Calculated properties

r2SCAN predicts that rhombohedral La2Ni9Zr in R-3m has a zz component of the La electric-field-gradient tensor in its principal axis system of -6.96 ×10²¹ V/m², a La-site field-gradient asymmetry parameter of 0.00, a La NQCC (absolute value) of 34.7 MHz, a max. NQR freq. (La) of 7.43 MHz, a zz component of the Zr electric-field-gradient tensor in its principal axis system of 10.3 ×10²¹ V/m² and a Zr-site field-gradient asymmetry parameter of 0.00. r2SCAN predicts that tetragonal RhTi5Zn4 in P4/mmm has a zz component of the Rh electric-field-gradient tensor in its principal axis system of -5.58 ×10²¹ V/m² and a Rh-site field-gradient asymmetry parameter of 0.00. r2SCAN+U gives trigonal F6MgNiSr in P-31c a zz component of the F electric-field-gradient tensor in its principal axis system of 4.52 ×10²¹ V/m² and a F-site field-gradient asymmetry parameter of 0.94. r2SCAN predicts that SrMgPt2Zn2 in P-3m1 has a zz component of the Sr electric-field-gradient tensor in its principal axis system of -4.41 ×10²¹ V/m², a Sr-site field-gradient asymmetry parameter of 0.00, a Sr NQCC (absolute value) of 32.5 MHz, a max. NQR freq. (Sr) of 5.42 MHz, a zz component of the Mg electric-field-gradient tensor in its principal axis system of 0.60 ×10²¹ V/m² and a Mg-site field-gradient asymmetry parameter of 0.00. r2SCAN gives hexagonal Co2Ga3RuZr3 in P-62m a zz component of the Zr electric-field-gradient tensor in its principal axis system of 1.28 ×10²¹ V/m², a Zr-site field-gradient asymmetry parameter of 0.22, a Zr NQCC (absolute value) of 5.43 MHz, a max. NQR freq. (Zr) of 1.61 MHz, a zz component of the Co electric-field-gradient tensor in its principal axis system of 8.31 ×10²¹ V/m² and a Co-site field-gradient asymmetry parameter of 0.00. r2SCAN predicts that tetragonal Cu2O2SSeY2 in P4mm has a zz component of the Cu electric-field-gradient tensor in its principal axis system of 1.39 ×10²¹ V/m², a Cu-site field-gradient asymmetry parameter of 0.46, a Cu NQCC (absolute value) of 7.38 MHz, a max. NQR freq. (Cu) of 3.82 MHz, a zz component of the O electric-field-gradient tensor in its principal axis system of 1.10 ×10²¹ V/m² and an O-site field-gradient asymmetry parameter of 0.24. r2SCAN+U gives monoclinic CeGe2K2O6 in C2/m a zz component of the K electric-field-gradient tensor in its principal axis system of -1.00 ×10²¹ V/m², a K-site field-gradient asymmetry parameter of 0.30, a K NQCC (absolute value) of 1.46 MHz, a max. NQR freq. (K) of 0.739 MHz, a zz component of the Ce electric-field-gradient tensor in its principal axis system of -3.81 ×10²¹ V/m² and a Ce-site field-gradient asymmetry parameter of 0.92. r2SCAN predicts that ScNi5Sb in P4/mmm has a zz component of the Sc electric-field-gradient tensor in its principal axis system of 0.28 ×10²¹ V/m², a Sc-site field-gradient asymmetry parameter of 0.00, a Sc NQCC (absolute value) of 1.48 MHz, a max. NQR freq. (Sc) of 0.316 MHz, a zz component of the Sb electric-field-gradient tensor in its principal axis system of -2.00 ×10²¹ V/m² and a Sb-site field-gradient asymmetry parameter of 0.00.